First-principles data

[r2SCAN+rVV10] low-cristobalite SiO2 (101) facet carrying trimethylsilyloxy groups at 2.4/nm² and OH at 2.4/nm², surface Si atom (bonded to O and 2 C, and to O of the adsorbate; 1.2 Å below the adsorbate-free surface's top heavy atom) beside reacted COS (turned into C2H3OS (with CH3 from the slab, on Si)), surface coverage 0.61 nm⁻² (remark: one of several forms of this termination; other products may be lower): r(Si-O) = 1.63 angstrom, smallest bond length d(Si–C) = 1.84 angstrom, distance from Si to its farthest bonded C neighbor = 1.85 angstrom, bond length between surface Si and adsorbate O = 1.71 angstrom